{"formula": "Hf1 S1 Si1", "sg": "No. 129", "case": "(100) surface plane, 3.5 Å film", "xc": "DFT (PBEsol)", "surface energy per unit area [J m⁻²]": 1.2}